{"compound": "ordered Al0.25In0.75N", "space_group": "P-6m2", "method": "PBE+D3(BJ)", "volume [Å³/atom]": 18.5}
{"compound": "ordered Mg0.5Zn0.5GeO3", "space_group": "R3", "method": "rigid-ion Morse (force field)", "volume [Å³/atom]": 9.8}
{"compound": "GeSi2N4", "space_group": "Pm", "system": "-2% uniaxial strain along [001]", "method": "DFT-PBE", "volume [Å³/atom]": 11.3}
{"compound": "ordered In0.25Ga0.25Al0.5P", "space_group": "P1", "method": "DFT-PBEsol", "volume [Å³/atom]": 21.5}
{"compound": "ordered AgTa0.5Nb0.5O3", "space_group": "R3", "system": "+1% biaxial strain in the (0001) plane", "method": "PET-OMat-S+D3(BJ) (machine-learned potential)", "volume [Å³/atom]": 12.4}
{"compound": "TaW3S4Se4", "space_group": "P3m1", "method": "GFN1-xTB (tight binding)", "volume [Å³/atom]": 17.8}
{"compound": "Sc2Ge2Te5", "space_group": "P-3m1", "method": "rev-vdW-DF2", "volume [Å³/atom]": 28.5}
{"compound": "tetragonal potassium hexafluoroantimonate", "space_group": "P4_2/mcm", "method": "SevenNet-l3i5 (machine-learned potential)", "volume [Å³/atom]": 17.7}